With r2SCAN, we obtain for WReSiB [No. 63] a net spin moment of 0.00 μB/atom.